{"compound": "tetragonal Al3ZnNi4", "space_group": "P4/mmm", "system": "(110) facet, 8.1 Å thick", "method": "AM05", "vacuum work function [eV]": 4.55}